Simulation summary

Formula  Symmetry  Case  Method  Remark  A_iso(²⁹Si) [MHz]  b(²⁹Si) (A∥ = a + 2b) [MHz]
diamond cubic Si  Fd-3m  S on Si's site next to interstitial H, charge 0, spin 1/2, about C3v symmetry, nucleus: Si with 4 Si at 2.35 to 2.37 Å, 3.81 Å from the atom with the most spin, mean of 6 alike  DD-PBE0 on HSE06 geometries  the cell is far too small for this state; the isotropic part lacks core polarization  -21.8  -0.97